Simulation summary

With SCAN+rVV10, we obtain for Hf4Ir3RhPt4Zn4 [P-43m] a cell volume per atom of 15.3 A^3/atom.
Calculations on TiTaCr [#74] with HSE06 yield an average DOS within approximately ±0.2 eV of the Fermi level of 0.592 states/eV per atom, a G_VRH of 66.84 GPa, a Young's modulus (Voigt–Reuss–Hill average) of 180.3 GPa, a Poisson's ratio from the Hill-averaged bulk and shear moduli of 0.349, a longitudinal sound speed in the polycrystalline material of 5.301 km s⁻¹ and a transverse sound velocity vt of the polycrystalline aggregate of 2.554 km s⁻¹.
Calculations on PtCoNi [P3m1] with PBEsol yield an E_form of 0.06 eV atom⁻¹.
With WC, we obtain for CoGa2Al6 [#189] (remark: doubtful: it includes the strain energy of another functional's geometry) an E_form of -0.17 eV atom⁻¹.